Computed values

In-Ga-Zn oxide (amorphous, 3:1:2 metal atomic ratio), Ga atom (with a share of the trapped electrons; neighbours O at 1.87, 1.88 and 1.98 Å; nearest metal In at 2.64 Å; 1.83 Å from the defect) at an O vacancy (charge 0; the missing O was bonded to 2 In, 1 Ga and 1 Zn; nearest metals In at 1.7 Å, Ga at 1.8 Å, In at 2.7 Å, Zn at 2.7 Å and Ga at 3.6 Å) | HSE06 ΔSCF on r2SCAN geometries (remark: not checked against measurements; a learned potential made the glass) | core-level Ga 2p binding-energy shift (relative to its element's mean in the defect-free film) -0.52 eV
amorphous In-Ga-Zn oxide (In:Ga:Zn = 2:1:2), Ga atom (neighbours O at 1.84, 1.86, 1.87 and 1.89 Å; nearest metal In at 2.96 Å), defect-free, quenched sample 5 | r2SCAN ΔSCF (remark: not checked against measurements; a learned potential made the glass) | core-level Ga 2p binding-energy shift (relative to its element's mean in the defect-free film) -0.02 eV
amorphous Ga-Zn-O with Ga:Zn = 1:5, Ga atom (with a share of the trapped electrons; neighbours O at 1.91, 1.94 and 1.95 Å; nearest metal Zn at 2.42 Å; 1.6 Å from the defect) at an O vacancy with one H 2.8 Å away (charge -1; as H on metal; the missing O was bonded to 1 Ga and 2 Zn; the metals nearest to the vacant site are Zn at 1.5 Å, Ga at 1.6 Å, Zn at 1.9 Å, Zn at 3.2 Å and Zn at 3.5 Å) | r2SCAN ΔSCF (remark: not checked against measurements; a learned potential made the glass; metals trap two of the electrons, and in HSE06 such forms are almost never as stable as charge +1; without the cell's charged background, about 0.2 eV higher per unit of positive charge) | core-level Ga 2p binding-energy shift (relative to its element's mean in the defect-free film) -0.29 eV
amorphous In-Ga-O with In:Ga = 2:1, Ga atom (with a share of the trapped electrons; neighbours O at 1.86, 1.91 and 1.98 Å; nearest metal In at 2.62 Å; 2.75 Å from the defect) at an O vacancy holding one H (charge -1; as H on metal; the missing O was bonded to 2 In and 1 Ga; nearest metals In at 1.9 Å, In at 2.0 Å, Ga at 2.8 Å, In at 3.4 Å and In at 3.4 Å) | r2SCAN ΔSCF (remark: not checked against measurements; a learned potential made the glass; it may ionize in a larger cell; metals trap two of the electrons, and in HSE06 such forms are almost never as stable as charge +1; includes a lasting rearrangement of the glass; without the cell's charged background, about 0.2 eV higher per unit of positive charge) | core-level Ga 2p binding-energy shift (relative to its element's mean in the defect-free film) -0.65 eV
amorphous In-Ga-Zn oxide (In:Ga:Zn = 1:4:1), metal with a share of the trapped electrons at an O vacancy holding one H (charge -1; with two electrons trapped on metals) | HSE06 ΔSCF on r2SCAN geometries (remark: not checked against measurements; a learned potential made the glass; without the cell's charged background, about 0.2 eV higher per unit of positive charge; some sites may ionize in a larger cell; some sites include a lasting rearrangement of the glass; most sites are probably less stable than at charge +1) | core-level Ga 2p binding-energy shift (relative to its element's mean in the defect-free film, mean over 31 sites where that is Ga) -0.64 eV | core-level Ga 2p binding-energy shift (relative to its element's mean in the defect-free film, lowest of 31 sites where that is Ga) -1.47 eV | core-level Ga 2p binding-energy shift (relative to its element's mean in the defect-free film, highest of 31 sites where that is Ga) 0.20 eV | core-level Ga 2p binding-energy shift (relative to its element's mean in the defect-free film, mean over the 23 sites where it's bonded to 3 O) -0.64 eV | core-level Ga 2p binding-energy shift (relative to its element's mean in the defect-free film, mean over the 4 sites where it's bonded to 4 O) -0.59 eV | core-level In 3d binding-energy shift (relative to its element's mean in the defect-free film, mean over 11 sites where that is In) -0.66 eV
amorphous In-Ga-Zn oxide (In:Ga:Zn = 1:3:6), Ga atom (neighbours O at 1.86, 1.86, 1.87 and 1.90 Å; nearest metal Zn at 2.76 Å; 1.98 Å from the defect) at an O vacancy (charge +2; the missing O was bonded to 2 Ga and 1 Zn; nearest metals Ga at 2.0 Å, Zn at 2.5 Å, Zn at 3.1 Å, Ga at 3.2 Å and Zn at 3.4 Å) | HSE06 ΔSCF on r2SCAN geometries (remark: not checked against measurements; a learned potential made the glass; includes a lasting rearrangement of the glass; without the cell's charged background, about 0.2 eV higher per unit of positive charge) | core-level Ga 2p binding-energy shift (relative to its element's mean in the defect-free film) 0.63 eV
Si3N4 on the polar faces of GaN, Ga atom (bonded to 4 N at 1.84 to 2.03 Å; 1.8 Å from the defect's centre; 1.3 Å into the GaN from the interface at the N face (000-1) of GaN) at an N dangling bond (backed by three Ga) (charge -1; 0.8 Å into the GaN from the interface at the N face (000-1) of GaN) in a stack | HSE06 ΔSCF (remark: atoms' shifts narrowly missed their lab check; one small model of the interface) | core-level Ga 2p binding-energy shift (relative to the mean line inside the GaN without the defect) -0.42 eV
amorphous SiO2 on amorphous InGaZnO4 (model 2), Ga atom (bonded to 4 O at 1.80 to 1.89 Å; 3.4 Å from the defect's centre; 3.4 Å into the amorphous InGaZnO4 from the interface) at an O vacancy with added F (charge +1; 4.0 Å into the amorphous InGaZnO4 from the interface) in a stack | PBEsol ΔSCF on HSE06 geometries (remark: atoms' shifts narrowly missed their lab check; one small model of the interface; includes a wider rearrangement of the stack; atoms move off their sites) | core-level Ga 2p binding-energy shift (relative to the mean line inside the amorphous InGaZnO4 without the defect) 0.14 eV | initial-state part of the Ga 2p shift (relative to the mean line inside the amorphous InGaZnO4 without the defect) 0.14 eV | final-state (screening) part of the Ga 2p shift (relative to the mean line inside the amorphous InGaZnO4 without the defect) 0.00 eV
amorphous In-Ga-O with In:Ga = 1:2, Ga atom (with a share of the trapped electrons; neighbours O at 1.90, 1.94 and 2.16 Å; nearest metal Ga at 2.62 Å; 3.17 Å from the defect) at interstitial H (charge -1; as a hydroxyl; nearest metals Ga at 2.5 Å, In at 2.6 Å, Ga at 2.8 Å, In at 2.9 Å and Ga at 2.9 Å) | HSE06 ΔSCF on r2SCAN geometries (remark: not checked against measurements; a learned potential made the glass; metals trap two of the electrons, and in HSE06 such forms are almost never as stable as charge +1; includes a lasting rearrangement of the glass; without the cell's charged background, about 0.2 eV higher per unit of positive charge) | core-level Ga 2p binding-energy shift (relative to its element's mean in the defect-free film) -0.47 eV
amorphous Ga-Zn-O with Ga:Zn = 2:1, Ga atom (with a share of the trapped electrons; neighbours O at 1.91, 1.92 and 1.94 Å; nearest metal Ga at 2.67 Å; 1.65 Å from the defect) at an O vacancy (charge 0; the missing O was bonded to 2 Ga and 1 Zn; nearest metals Ga at 1.4 Å, Ga at 1.7 Å, Zn at 2.1 Å, Ga at 3.5 Å and Ga at 3.8 Å) | r2SCAN ΔSCF (remark: not checked against measurements; a learned potential made the glass) | core-level Ga 2p binding-energy shift (relative to its element's mean in the defect-free film) -0.24 eV
β-Ga2O3, Br_O, charge +1, on the O site with 3 Ga at 1.84 to 1.94 Å, atom: Ga with 3 O at 1.80 to 1.82 Å and 1 Br at 2.40 Å, 2.4 Å from the defect | r2SCAN ΔSCF (remark: such values missed their lab check, which had only other elements) | core-level Ga 2p binding-energy shift (relative to the same site in the perfect crystal) 0.96 eV | core-level Ga 2p binding-energy shift (relative to the mean over Ga's sites in the perfect crystal) 1.01 eV | initial-state part of the Ga 2p shift (relative to the same site in the perfect crystal) 1.17 eV | final-state (screening) part of the Ga 2p shift (relative to the same site in the perfect crystal) -0.21 eV
In-Ga-Zn oxide (amorphous, 3:1:1 metal atomic ratio), Ga atom (with a share of the trapped electrons; neighbours O at 1.88, 1.90 and 1.96 Å; nearest metal In at 2.71 Å; 1.75 Å from the defect) at an O vacancy with one H 2.7 Å away (charge -1; as H on metal; the missing O was bonded to 2 In and 1 Ga; the metals nearest to the vacant site are In at 1.5 Å, Ga at 1.7 Å, In at 2.9 Å, Zn at 3.2 Å and In at 3.3 Å) | HSE06 ΔSCF on r2SCAN geometries (remark: not checked against measurements; a learned potential made the glass; metals trap two of the electrons, and in HSE06 such forms are almost never as stable as charge +1; includes a lasting rearrangement of the glass; without the cell's charged background, about 0.2 eV higher per unit of positive charge) | core-level Ga 2p binding-energy shift (relative to its element's mean in the defect-free film) -0.14 eV